First-principles data

Q: What does r²SCAN+rVV10 give for CsYAl2Sb2Te2 [P-3m1]?
A: The atomic volume is 34 Å³ per atom.